Task: estimate the rev-vdW-DF2 result for solid Ga(C11H22N3Si2)(Me)2 (C11H22N3Si2 has SMILES C[Si](C)(C)[N-]c1cccc(N[Si](C)(C)C)n1) (molecular solid, P21/c, 4 f.u. per primitive cell, assumed isostructural with the aluminum analogue).
Answer: mean Ga-N bond length 2.047 Å, mean Ga-C bond length 1.978 Å, shortest intermolecular C···H distance 2.65 Å, shortest intermolecular d(H···H) 2.17 Å, shortest intermolecular d(C···C) 3.33 Å and shortest intermolecular Ga···C distance 3.88 Å